DFT results

Calculations on Co3In2O8 (space group C2/m, No. 12) with r2SCAN yield a shear modulus of 76 GPa and a Young's modulus of 203 GPa.

With r2SCAN, we obtain for LaThN2 (space group R-3m, No. 166) a shear modulus of 80 GPa and a Young's modulus of 204 GPa.

With r2SCAN+rVV10, we obtain for CsNaSe (space group P4/nmm) a shear modulus of 10 GPa and a Young's modulus of 26 GPa.

With r2SCAN+U, we obtain for suzukiite (BaVSi2O7) a shear modulus of 55 GPa and a Young's modulus of 140 GPa.

Calculations on Sr3P14 (space group P21/c, No. 14) with r2SCAN yield a shear modulus of 15 GPa and a Young's modulus of 37 GPa.

With r2SCAN+rVV10, we obtain for Ba3Al3N5 (space group P-1) a shear modulus of 47 GPa and a Young's modulus of 122 GPa.

With r2SCAN+rVV10, we obtain for AgSn3Te4 (space group Pm-3m) a shear modulus of 22.5 GPa and a Young's modulus of 59 GPa.

Calculations on FeAsO3 (space group Pnma, No. 62) with r2SCAN+U yield a shear modulus of 80 GPa and a Young's modulus of 203 GPa.